Computed values

We ran RPBE on B diffusion along the coherent interface of W(001) with TiN(001) (surface cell ratio 1:1, misorientation 0°, ε1 = 5.9% and ε2 = 5.9% in TiN) (remark: the same calculation in r2SCAN missed its lab check; an idealized interface) and found that its Q = E_f + E_m along [010] (E_f = 0 if no defect must form) is 2.19 eV, its Q = E_f + E_m along [-100] (E_f = 0 if no defect must form) is 2.19 eV, its activation energy in the easiest direction minus the bulk value is 0.62 eV and its difference between grain-boundary and bulk activation energies plus segregation energy (lowest-barrier direction) is -0.80 eV.

When iridium substituting for aluminum in alpha-aluminum oxide (No. 167) (charge +2, spin 1, about C1 symmetry, nucleus: Al with 6 O at 1.81 to 2.04 Å, 2.89 Å from the atom with the most spin) is calculated with hybrid DFT (HSE06), the quadrupole coupling constant C_Q(²⁷Al) is -3.57 MHz, the quadrupole asymmetry parameter is 0.37, the spin-up minus spin-down electron count in the atom's Voronoi cell is 0.004 electrons, the s contribution to the site's PAW-sphere spin magnetisation is 0.002 electrons and the p-projected spin magnetization within the atom's PAW sphere is 0.002 electrons.